With r2SCAN+rVV10, we obtain for an isolated Al adatom on Al(111) biaxially stretched by 3% a distance to the closest Al atom at the transition state for the easiest surface hop of 2.61 Å, a perpendicular height at the transition state for the most favourable hop, referenced to the clean surface's highest atom of 1.97 Å, a Bader charge at the saddle point of the lowest-barrier hop of 0.16 e and a magnitude of the Hirshfeld atomic spin population N↑ − N↓ of the adatom at the easiest hop's saddle point of 0.00 Bohr magnetons.